Computed values

Mo3Si [Pm-3n, cubic]
functional: RPBE on rescaled r2SCAN geometries
remark: not checked against measurements
area-normalized bulk ballistic conductance G_bal/A along [10-1] at room temperature: 0.764 ×10¹⁵ S/m²

the reaction Ru(EtCp)(dmpd)* → Ru(cyclo[C(CHCH3)CHCHCHCH])(dmpd)* + H* on Ru(0001) precovered with 5.0 O per nm², 1.59 nm² cell, dmpd: 2,4-dimethylpentadienyl
functional: harmonic transition-state theory on RPBE//rev-vdW-DF2
remark: the barrier may be too high, as the path starts above the reactants' lowest state; any barrier to entering the layer is left out; may be too fast, as any rise to the separated fragments isn't counted
log10(reaction probability per collision from the gas) at 300 °C, site blocking by the layer ignored: -18.1

thermal CoSi ALD on CoSi(100) (Co/Si termination) with the amidinate precursor Co(Me-amd)2 dosed before the co-reactant SiH2I2, doses: 10 Pa for 2 s then 100 Pa for 10 s, with 5 s purges, Me-amd: N,N'-dimethylacetamidinate
functional: a mean-field microkinetic model on rev-vdW-DF2 (worse than guessing on published processes)
remark: this model missed its lab check; growth from the precursor alone may be false; the precursor already loosens a ligand as it lands; the model has no sink for the precursor's carbon, so any that stays limits growth; some by-products' volatility is assumed; by-products leave only because the model's crowding weakens their binding; unlimited, CVD-like growth from an endless supply of gas, off the film's composition, with solid C favoured
net Co loading per cycle at T = 100 °C: 3.8 atoms/nm²
net Si loading per cycle at T = 100 °C: 7.5 atoms/nm²
net Co loading per cycle at T = 300 °C: 17000 atoms/nm²
net Si loading per cycle at T = 300 °C: 34000 atoms/nm²
net Co loading per cycle at T = 400 °C: 72000 atoms/nm²
net Si loading per cycle at T = 400 °C: 140000 atoms/nm²

hydroxylated monoclinic HfO2(-111), with 2.3 terminal OH and 2.3 bridging OH per nm², reaction O-H* + AlCl3 → O-AlCl2* + HCl (first ligand exchange), 1.31 nm² cell
functional: r2SCAN+rVV10
remark: other bonds change too; the saddle covers only part of the step; the saddle may be that of another motion
TS bond length of the new H-Cl bond: 2.08 Å
TS bond length of the new Al-O bond: 3.21 Å
TS bond length of the scissile O-H bond: 0.97 Å
TS bond length of the scissile Al-Cl bond: 2.15 Å

Pd in place of one Si atom 4.4 Å below the Si-terminated C54-TiSi2(111) surface, axes a < b < c
functional: RPBE on rescaled rev-vdW-DF2 geometries
remark: the same calculation in rev-vdW-DF2 missed its lab check on pure metals; the clean surface is partly reconstructed
ΔE_sub (Pd from Pd(s), Si to Si(s)): 0.64 eV

Ruddlesden-Popper phase Ca4Hf3O10, stress-free, space group P21/c
functional: PBEsol
remark: not checked against measurements; the Ruddlesden-Popper cell can't hold tilts that may lower it
lowest zone-center optical phonon frequency of the 34-atom cell without LO-TO splitting: 64 cm^-1
maximum optical phonon frequency at Γ (34-atom cell, LO–TO splitting neglected): 779 cm^-1

subsurface H_i beneath Ni/Si-terminated NiSi(010), axes b < a < c, 1.7 H atoms/nm², most stable site 2.15 to 4.3 Å deep
functional: RPBE on rescaled rev-vdW-DF2 geometries
remark: the same calculation in rev-vdW-DF2 missed its lab check on pure metals
reaction energy ΔE for 1/2 H2(g) → absorbed H (ΔE < 0 exothermic): 1.04 eV
E_rel with respect to H_ads: 1.38 eV

aqueous [Zr(SO3)(OH)2(H2O)4] complex, dodecahedral, singlet, ligand bound by 2 O; ligand, in any protonation state: sulfite
functional: ωB97M-V/SMD//B3LYP-D4 with 12 explicit outer waters
intrinsic atomic orbital charge summed over the explicit outer waters: 0.09 e

nitrogen-doped polar orthorhombic HfO2 (space group Pca2_1), N on 3.12% of anion sites, compensating V_O on 1.56% of O sites, (111) film at 0% biaxial strain, Hf32O61N2 cell
functional: PBEsol
remark: not checked against measurements
mean strain-clamped static permittivity, electronic plus ionic: 22.2
clamped out-of-plane dielectric constant of the film (static): 22.1
mean high-frequency relative permittivity: 5.21
ε11^S (static, a = long axis): 20.1
static dielectric tensor component ε22 at constant strain: 23.8
κ along the polar axis c (static, fixed strain): 22.7

alpha-quartz SiO2 [P3221], C on Si's site next to Zr on Si's site, charge 0, C1 symmetry, local vibrational mode: the 5th highest of 5, mostly of atoms other than the defect's C, in a phonon gap
functional: r²SCAN
remark: its lab check passed, but had no case like this; the structure may be metastable in r2SCAN; may lie within the host's longitudinal optical band
harmonic vibrational frequency shift on substituting ¹³C for the defect's ¹²C: -3.0 cm^-1

amorphous multicomponent oxide with In, Ga and Zn cations in a mole ratio of 10:1:1, O atom (bonded to 3 In and 1 Zn; 2.91 Å from the defect) at interstitial H (charge -1; as H on metal; nearest metals In at 1.8 Å, In at 2.1 Å, Ga at 2.9 Å, In at 3.6 Å and In at 3.7 Å)
functional: HSE06 on r2SCAN geometries
remark: such values missed their lab check; a learned potential made the glass; usually not the lowest form at this charge
C_Q (e²qQ/h) of ¹⁷O: 1.32 MHz

Ga2O3 in the amorphous phase, hydroxyl's O at interstitial H (charge +1)
functional: LAK ΔSCF on r2SCAN geometries
remark: a learned potential made the glass; some sites include a lasting rearrangement of the glass
site-to-site variation (1σ) in the O 1s core-level shift across 16 sites: 0.37 eV

zinc-blende phase of Al0.67Sc0.33N in which beryllium substitutes for 2.08% of the cations and oxygen for 2.08% of the anions, stress-free, one quasi-random Al31Sc16BeN47O cell
functional: HSE06 on r2SCAN+rVV10 geometries
remark: this method missed its lab check
calculated bandgap energy (counting any defect levels): 4.01 eV

InGaZnO4 in the amorphous phase, H atom (of a hydroxyl; nearest O at 0.978 and 1.81 Å; its O has Zn at 2.00 Å (which has 4 O), Zn at 2.03 Å (4 O), Zn at 2.04 Å (4 O)) at interstitial H (charge +1; as a hydroxyl; nearest metals Zn at 2.3 Å, Zn at 2.6 Å, Zn at 2.6 Å, Zn at 2.7 Å and Ga at 2.8 Å)
functional: LAK on r2SCAN geometries
remark: such values missed their lab check, which had only other elements; a learned potential made the glass
²H quadrupole coupling constant C_Q: 0.251 MHz
EFG tensor asymmetry: 0.04

the gas-phase ion-pair formation e⁻ + InMeEt → InEt⁺ + CH3⁻ + e⁻
functional: ωB97M-V//ωB97X-D3(BJ)
remark: not checked against measurements
Eth (thermochemical, 0 K): 8.08 eV

electron-impact ion-pair formation from gas-phase BF(NH2)2 yielding BF(NH2)⁺ and NH2⁻
functional: r2SCAN-D4//ωB97X-D3(BJ)
remark: not checked against measurements
Eth (thermochemical, 0 K): 12.06 eV

FeB-type HfSi, r2SCAN structure, axes b < c < a
functional: LAK
ballistic conductance per unit area across the (001) plane: 0.215 ×10¹⁵ S/m²
ballistic conductance per unit area across the (100) plane: 0.232 ×10¹⁵ S/m²
ballistic conductance per unit area across the (010) plane: 0.251 ×10¹⁵ S/m²
ballistic conductance per unit area across the (110) plane: 0.243 ×10¹⁵ S/m²
ballistic conductance per unit area across the (101) plane: 0.225 ×10¹⁵ S/m²
ballistic conductance per unit area across the (011) plane: 0.244 ×10¹⁵ S/m²

vacant O site near the boundary between non-crystalline HfO2 and non-crystalline In3GaZn2O8, 2.9 Å into the amorphous In3GaZn2O8 from interface 1, total charge 0, reaction: the O vacancy + H2 → 2 H on its cations
functional: RPBE + transition-state theory with a kT/h prefactor
remark: one path at one site in one model; not checked against measurements
log10 of the ZPE-corrected reverse rate constant in s⁻¹ at 125 °C: 1.2
log10 of the ZPE-corrected reverse rate constant in s⁻¹ at 400 °C: 6.2

amorphous multicomponent oxide with In, Ga and Zn cations in a mole ratio of 2:1:3, O atom (neighbours Ga at 1.86 Å (which has 4 O), Zn at 2.10 Å (4 O), Zn at 2.19 Å (4 O), In at 2.19 Å (5 O); 2.37 Å from the defect) at an O vacancy (charge 0; the missing O was bonded to 2 In, 1 Ga and 1 Zn; nearest metals In at 1.9 Å, In at 2.2 Å, Ga at 2.4 Å, Zn at 3.0 Å and Zn at 3.4 Å)
functional: HSE06 ΔSCF on r2SCAN geometries
remark: not checked against measurements; a learned potential made the glass; includes a lasting rearrangement of the glass
XPS chemical shift ΔEb of the O 1s level relative to its mean in the defect-free film: 0.28 eV

AlH adsorbed on the Al-terminated Al3Ta(110) surface
functional: optB88-vdW//rev-vdW-DF2
remark: the same calculation in rev-vdW-DF2 missed its lab check
formation energy referenced to solid aluminum and H2 gas: 0.37 eV

cubic Y2O3 [Ia-3, cubic], yttrium vacancy defect, charge 0, spin 1/2, on the Y site with 6 O at a mean 2.28 Å, about C2 symmetry, nucleus: Y with 6 O at 2.23 to 2.35 Å, 5.02 Å from the atom with the most spin, mean of 2 alike
functional: PBEsol on HSE06 geometries
net spin within the atom's Voronoi cell: 0.001 electrons

C in place of one Mo atom 0.7 Å below the stepped Mo(321) surface, C relaxes off the site
functional: BEEF-vdW on rescaled rev-vdW-DF2 geometries
remark: the same calculation in rev-vdW-DF2 missed its lab check on pure metals; metastable, as a structure with a displaced host atom lies lower
substitutional defect formation energy (μ_C from gaseous CH4 minus 2 H2, μ_Mo from bulk solid Mo): 2.22 eV
segregation energy relative to the equivalent site 4.0 Å below the surface (negative if this site is favored): -1.67 eV

Si dangling-bond centre with three Si neighbours near the interface of SiO2 and Si0.75Ge0.25(001) strained to Si, 0.8 Å into the Si0.75Ge0.25 from interface 2, total charge 0, reaction: Si• + H2O → Si-OH + H
functional: RPBE + transition-state theory with a kT/h prefactor
remark: one path at one site in one model; the bonds that change differ from those named; the released atom ends up bonded, not free; not checked against measurements
log10 of the ZPE-corrected reverse rate constant in s⁻¹ at 125 °C: 3.7
log10 of the ZPE-corrected reverse rate constant in s⁻¹ at 400 °C: 7.7

gas-phase protolysis Ir(C2H4)2Cp + CH3OH → Ir(C2H4)2(CH3O) + CpH
functional: transition-state theory with Eckart tunneling on r2SCAN-D4//ωB97X-D3(BJ)
remark: the same calculation in ωB97M-V missed its lab check on rates
log10 k_HPL at 100 °C (k in cm³/molecule/s): -32.7
log10 k_HPL at 200 °C (k in cm³/molecule/s): -27.5
log10 k_HPL at 300 °C (k in cm³/molecule/s): -24.2
log10 k_HPL at 400 °C (k in cm³/molecule/s): -22.4